DFT results

formula  symmetry  system  theory  vacuum work function [eV]
Ba4Au3Si20  Pm-3n  (111) surface, ending in Si over 3 Si  r²SCAN  4.3
Y8Ge3AsTe4  R-3m  (10-11) surface, ending in 2 Y over Ge2Te2  r2SCAN+rVV10  2.1
Sn3Rh4Sr2Sb  P-4m2  (001) face, terminated by half a plane of Sr over Rh  r²SCAN  2.5
C15 Co2Y  -  (100) face, terminated by half a plane of Y over 2 Co  r²SCAN  3.1
CsCl-type LaAg  Pm-3m  (111) surface, ending in La over Ag  r²SCAN  2.4
V2AuS4  Imm2  (010) face, terminated by 2 S over 2 V  r²SCAN  6.0
Zn4RhNiLa2  Amm2  (100) face, terminated by Zn over LaNi  r²SCAN  4.0
Al8Cr4La  I4/mmm  (100) face, terminated by LaAl4 over Al  r²SCAN  4.0
B2 AuMg  Pm-3m  (100) face, terminated by Mg over Au  r²SCAN  3.3
TiMo2AlC2  P63/mmc  (0001) surface, ending in Mo over C  r²SCAN  4.7
Cu3SiO4  I-42m  (112) face, terminated by half a plane of O over 3 O  r²SCAN  5.5
InZr2N  R-3m  (0001) face, terminated by Zr over N  r²SCAN  4.5
Ge7Si9  P1  (1-20) surface, ending in Ge4Si4 over Ge3Si5  r²SCAN  4.7
Ir2Zr4N  Fd-3m  (111) face, terminated by Ir over 3 Zr  r²SCAN  3.7
PdIrMg4Si2  P-6m2  (10-11) face, terminated by half a plane of Mg over Mg, MgSi and Ir  r²SCAN  3.4
PtAgTeO6  C2/c  (001) face, terminated by half a plane of Ag over 3 O  r²SCAN  6.3
MoSi  P4/nmm  (110) face, terminated by MoSi over MoSi  r²SCAN  4.5
Al6Fe5Mn  Cmmm  (010) face, terminated by Fe2Al2 over MnFeAl2  r²SCAN  4.6
Nb6Co16Si7  Fm-3m  (111) surface, ending in Co over 3 Co  r²SCAN  4.4
HfTe  P-6m2  (10-10) surface, ending in Te over Hf  r²SCAN  4.4
AgMnLa2As2O2  P-4m2  (001) face, terminated by As over MnAg  r²SCAN  5.2
GaNbCo2  Fm-3m  (100) face, terminated by 2 Co over NbGa  r²SCAN  4.3
AlTi8  I4/mmm  (110) face, terminated by 3 Ti over Ti2Al  r²SCAN  4.1
Fe4Pt  I4/m  (101) surface, ending in Fe over Fe and Pt  r²SCAN  4.0